When a defect pair of a substitutional barium impurity at the hafnium site and a hydrogen interstitial in monoclinic HfO₂ (space group No. 14) (spin magnetic moments of 1 and 0 μB in charge states -2 and -3, respectively) is calculated with r²SCAN + one-dimensional multiphonon theory with HSE06 coupling (remark: one charge is never the lowest (negative U); such values missed their lab check badly, and real capture can be far faster), the σn (direct multiphonon, 300 K, q = -2) is 4.7e-20 cm².
We ran r²SCAN + one-dimensional multiphonon theory with HSE06 coupling on an oxygen interstitial in 4H-SiC (N↑ − N↓ equivalent to 1 μB at q = -1 and 0 μB at q = -2, higher-lying local minimum at q = -1) (remark: one charge is never the lowest (negative U); from an extrapolated curve; near or past the s-wave limit, so it only shows fast capture; such values missed their lab check badly, and real capture can be far faster) and found that its hole capture cross-section σp at 300 K via direct multiphonon emission, defect charge q = -2 before capture is 5.3e-13 cm².
We ran HISS + one-dimensional multiphonon theory with HSE06 coupling on a substitutional ruthenium impurity at the germanium site in argutite (GeO₂) (spin magnetic moments of 3 and 2 μB in charge states +1 and 0, respectively) (remark: other routes probably dominate; such values missed their lab check badly, and real capture can be far faster) and found that its hole capture cross-section σp at 300 K via direct multiphonon emission, defect charge q = 0 before capture is 6.2e-23 cm².
When a substitutional rhodium impurity at the tin site in rutile SnO₂ (spin magnetic moments of 1 and 0 μB in charge states 0 and -1, respectively) is calculated with DD-r²SCAN + one-dimensional multiphonon theory with HSE06 coupling (remark: other routes probably dominate; such values missed their lab check badly, and real capture can be far faster), the σn (direct multiphonon, 300 K, q = 0) is 6.3e-20 cm² and the hole capture cross-section σp at 300 K via direct multiphonon emission, defect charge q = -1 before capture is 2.1e-22 cm².
When a defect pair of a substitutional gallium impurity at the indium site and an indium vacancy defect in bixbyite In₂O₃ (on In bonded to 6 O at 2.19 Å on average and In bonded to 6 O at 2.19 Å on average, magnetization 1 μB per cell at charge 0 and 0 μB per cell at charge -1) is calculated with DD-r²SCAN + one-dimensional multiphonon theory with HSE06 coupling (remark: the host also self-traps holes; from an extrapolated curve; other routes probably dominate; such values missed their lab check badly, and real capture can be far faster), the hole capture cross-section σp at 300 K via direct multiphonon emission, defect charge q = -1 before capture is 7.4e-17 cm².
When a defect pair of a substitutional gold impurity and a manganese interstitial in diamond cubic Si (spin magnetic moments of 3 and 4 μB in charge states +1 and 0, respectively) is calculated with DD-r²SCAN + one-dimensional multiphonon theory with HSE06 coupling (remark: may be a broken-symmetry spin state; from an extrapolated curve; other routes probably dominate; such values missed their lab check badly, and real capture can be far faster), the hole capture cross-section σp at 300 K via direct multiphonon emission, defect charge q = 0 before capture is 7.5e-19 cm².
When a substitutional phosphorus impurity at the aluminum site in wurtzite AlN (space group No. 186) (spin magnetic moments of 1 and 0 μB in charge states -1 and -2, respectively) is calculated with r²SCAN + one-dimensional multiphonon theory with HSE06 coupling (remark: one charge is never the lowest (negative U); such values missed their lab check badly, and real capture can be far faster), the σn (direct multiphonon, 300 K, q = -1) is 1.4e-17 cm².
We ran HSE06 + one-dimensional multiphonon theory on a defect pair of a substitutional aluminum impurity at the silicon site and a substitutional carbon impurity at the silicon site in β-Si₃N₄ (spin magnetic moments of 2 and 1 μB in charge states +1 and 0, respectively) (remark: the same atoms are lower as another defect; such values missed their lab check badly, and real capture can be far faster) and found that its hole capture cross-section σp at 300 K via direct multiphonon emission, defect charge q = 0 before capture is 2.2e-17 cm², its hole capture cross-section σp at 150 K via direct multiphonon emission, defect charge q = 0 before capture is 7.4e-18 cm², its hole capture cross-section σp at 450 K via direct multiphonon emission, defect charge q = 0 before capture is 4.6e-17 cm², its direct multiphonon rate coefficient for hole capture at T = 300 K into the defect with initial charge q = 0 is 2.5e-10 cm³/s and its activation energy of the hole capture cross section near 300 K for charge state 0 is 0.05 eV.
When a substitutional chlorine impurity at the arsenic site in zinc-blende GaAs (spin magnetic moments of 0 and 1 μB in charge states +2 and +1, respectively) is calculated with HSE06 + one-dimensional multiphonon theory (remark: one charge is never the lowest (negative U); near or past the s-wave limit, so it only shows fast capture; such values missed their lab check badly, and real capture can be far faster), the σn (direct multiphonon, 300 K, q = +2) is 2.5e-12 cm², the σn (direct multiphonon, 150 K, q = +2) is 3.4e-12 cm², the σn (direct multiphonon, 450 K, q = +2) is 1.9e-12 cm², the direct multiphonon rate coefficient for electron capture at T = 300 K into the defect with initial charge q = +2 is 0.00012 cm³/s and the thermal activation energy of σn near 300 K, electron capture at q = +2 is -0.01 eV.
We ran HISS + one-dimensional multiphonon theory with HSE06 coupling on a substitutional platinum impurity at the zinc site in wurtzite ZnO (spin magnetic moments of 1 and 0 μB in charge states +1 and 0, respectively) (remark: the spin is unsure; from an extrapolated curve; such values missed their lab check badly, and real capture can be far faster) and found that its hole capture cross-section σp at 300 K via direct multiphonon emission, defect charge q = 0 before capture is 5.5e-20 cm².
We ran HISS + one-dimensional multiphonon theory with HSE06 coupling on a substitutional gold impurity at the silicon site in zinc-blende SiGe (space group No. 216) (atomically ordered alloy, net magnetization 0 μB/cell (q = -1), 1 μB/cell (q = -2)) (remark: the spin is unsure; the same atoms are lower as another defect; such values missed their lab check badly, and real capture can be far faster) and found that its σn (direct multiphonon, 300 K, q = -1) is 1.9e-17 cm².
We ran HISS + one-dimensional multiphonon theory with HSE06 coupling on a defect pair of a substitutional indium impurity at the gallium site and a gallium vacancy defect in hexagonal GaN (spin magnetic moments of 1 and 0 μB in charge states -2 and -3, respectively) (remark: such values missed their lab check badly, and real capture can be far faster) and found that its σn (direct multiphonon, 300 K, q = -2) is 5.6e-21 cm².
We ran r²SCAN + one-dimensional multiphonon theory with HSE06 coupling on a substitutional manganese impurity at the zirconium site in monoclinic ZrO₂ (spin magnetic moments of 3 and 4 μB in charge states 0 and -1, respectively) (remark: from an extrapolated curve; depends on where the coupling is taken; such values missed their lab check badly, and real capture can be far faster) and found that its σn (direct multiphonon, 300 K, q = 0) is 4.9e-18 cm².
We ran r²SCAN + one-dimensional multiphonon theory with HSE06 coupling on a substitutional antimony impurity at the silicon site in orthorhombic Si₂N₂O (space group No. 36) (spin magnetic moments of 0 and 1 μB in charge states -1 and -2, respectively) (remark: one charge is never the lowest (negative U); the same atoms are lower as another defect; depends on where the coupling is taken; such values missed their lab check badly, and real capture can be far faster) and found that its σn (direct multiphonon, 300 K, q = -1) is 2.2e-22 cm².
When a substitutional yttrium impurity at the calcium site in fluorite CaF₂ (spin magnetic moments of 0 and 1 μB in charge states +1 and 0, respectively) is calculated with HISS + one-dimensional multiphonon theory with HSE06 coupling (remark: one charge is never the lowest (negative U); from an extrapolated curve; other routes probably dominate; such values missed their lab check badly, and real capture can be far faster), the σn (direct multiphonon, 300 K, q = +1) is 7.6e-15 cm².
We ran HSE06 + one-dimensional multiphonon theory on a hydrogen interstitial in 2H-WS₂ (N↑ − N↓ equivalent to 0 μB at q = +1 and 1 μB at q = 0, higher-lying local minimum at q = +1) (remark: one vibration describes it poorly; from an extrapolated curve; near or past the s-wave limit, so it only shows fast capture; such values missed their lab check badly, and real capture can be far faster) and found that its σn (direct multiphonon, 300 K, q = +1) is 1.1e-13 cm², its σn (direct multiphonon, 150 K, q = +1) is 2.1e-13 cm², its σn (direct multiphonon, 450 K, q = +1) is 7.6e-14 cm², its direct multiphonon rate coefficient for electron capture at T = 300 K into the defect with initial charge q = +1 is 1.8e-06 cm³/s and its thermal activation energy of σn near 300 K, electron capture at q = +1 is -0.02 eV.
When a substitutional tantalum impurity at the cadmium site in zinc-blende CdTe (space group No. 216) (spin magnetic moments of 0 and 1 μB in charge states +3 and +2, respectively) is calculated with HISS + one-dimensional multiphonon theory with HSE06 coupling (remark: other routes probably dominate; such values missed their lab check badly, and real capture can be far faster), the hole capture cross-section σp at 300 K via direct multiphonon emission, defect charge q = +2 before capture is 2e-23 cm².
When a substitutional nitrogen impurity at the oxygen site in hexagonal La₂O₃ (N↑ − N↓ equivalent to 0 μB at q = +7 and 1 μB at q = +6, higher-lying local minimum at q = +6) is calculated with HSE06 + one-dimensional multiphonon theory (remark: it has rearranged away from the named sites; one charge is never the lowest (negative U); an unsure charge correction; the carrier changes its orbital on the way; from an extrapolated curve; other routes probably dominate; such values missed their lab check badly, and real capture can be far faster), the σn (direct multiphonon, 300 K, q = +7) is 2.8e-15 cm², the σn (direct multiphonon, 150 K, q = +7) is 2.9e-15 cm², the σn (direct multiphonon, 450 K, q = +7) is 2.5e-15 cm², the direct multiphonon rate coefficient for electron capture at T = 300 K into the defect with initial charge q = +7 is 3.2e-08 cm³/s and the thermal activation energy of σn near 300 K, electron capture at q = +7 is -0.01 eV.
We ran DD-r²SCAN + one-dimensional multiphonon theory with HSE06 coupling on a defect pair of a gallium vacancy defect and a hydrogen interstitial in monoclinic Ga₂O₃ (Ga site with O coordination number 4 and average bond distance 1.84 Å, supercell moment 1 μB for charge -1, 0 μB for charge -2, metastable atomic arrangement for charge -2) (remark: such values missed their lab check badly, and real capture can be far faster) and found that its σn (direct multiphonon, 300 K, q = -1) is 7.4e-20 cm².
When a substitutional lithium impurity at the aluminum site in alpha-Al₂O₃ (space group No. 167) (spin magnetic moments of 1 and 0 μB in charge states +1 and 0, respectively) is calculated with HSE06 + one-dimensional multiphonon theory (remark: from an extrapolated curve; such values missed their lab check badly, and real capture can be far faster), the hole capture cross-section σp at 300 K via direct multiphonon emission, defect charge q = 0 before capture is 1.1e-15 cm², the hole capture cross-section σp at 150 K via direct multiphonon emission, defect charge q = 0 before capture is 1.5e-15 cm², the hole capture cross-section σp at 450 K via direct multiphonon emission, defect charge q = 0 before capture is 9e-16 cm², the direct multiphonon rate coefficient for hole capture at T = 300 K into the defect with initial charge q = 0 is 8.5e-09 cm³/s and the activation energy of the hole capture cross section near 300 K for charge state 0 is -0.01 eV.
We ran HSE06 + one-dimensional multiphonon theory on a substitutional mercury impurity at the titanium site in tetragonal SrTiO₃ (N↑ − N↓ equivalent to 0 μB at q = 0 and 1 μB at q = -1, higher-lying local minimum at q = 0) (remark: one charge is never the lowest (negative U); depends on the cell's size; may include a distortion of the host itself; such values missed their lab check badly, and real capture can be far faster) and found that its σn (direct multiphonon, 300 K, q = 0) is 1.4e-17 cm², its σn (direct multiphonon, 150 K, q = 0) is 6.4e-18 cm², its σn (direct multiphonon, 450 K, q = 0) is 3.2e-17 cm², its direct multiphonon rate coefficient for electron capture at T = 300 K into the defect with initial charge q = 0 is 1.6e-10 cm³/s and its thermal activation energy of σn near 300 K, electron capture at q = 0 is 0.05 eV.
When a substitutional sulfur impurity at the oxygen site in HfZrO₄ (space group No. 7) (O site, CN = 1 Hf + 2 Zr, ⟨d⟩ = 2.11 Å, M = 0 μB (q = 0) and 1 μB (q = -1), metastable geometry for q = 0) is calculated with HISS + one-dimensional multiphonon theory with HSE06 coupling (remark: from an extrapolated curve; near or past the s-wave limit, so it only shows fast capture; such values missed their lab check badly, and real capture can be far faster), the σn (direct multiphonon, 300 K, q = 0) is 2.6e-14 cm².
We ran DD-r²SCAN + one-dimensional multiphonon theory with HSE06 coupling on a substitutional osmium impurity at the indium site in zinc-blende InP (space group No. 216) (spin magnetic moments of 0 and 1 μB in charge states +1 and 0, respectively) (remark: from an extrapolated curve; other routes probably dominate; such values missed their lab check badly, and real capture can be far faster) and found that its σn (direct multiphonon, 300 K, q = +1) is 2.3e-17 cm².
We ran HISS + one-dimensional multiphonon theory with HSE06 coupling on a defect pair of a substitutional fluorine impurity at the oxygen site and a hydrogen interstitial in α-quartz SiO₂ (spin magnetic moments of 1 and 0 μB in charge states +1 and 0, respectively) (remark: one charge is never the lowest (negative U); one vibration describes it poorly; other routes probably dominate; such values missed their lab check badly, and real capture can be far faster) and found that its σn (direct multiphonon, 300 K, q = +1) is 1.9e-23 cm².